Simulation summary

compound	system	method	remark	stable charge with the Fermi level at the VBM of amorphous InGa3Zn2O8 [e]	stable charge with the Fermi level at the CBM of amorphous InGa3Zn2O8 [e]
near-interface In_Hf in an a-HfO2/a-InGa3Zn2O8 stack	7-coordinated site (all O) in amorphous HfO2, 5.7 Å away from interface 2	HISS	one site in one model; shallow levels aren't counted; includes a wider rearrangement of the stack	1	-1
near-interface N_O in an a-Al2O3/a-InGa3Zn2O8 stack	at a depth of 6.3 Å in amorphous InGa3Zn2O8 from interface 1	HISS	one site in one model; shallow levels aren't counted; includes a wider rearrangement of the stack; a more oxidized form may be more stable	5	-1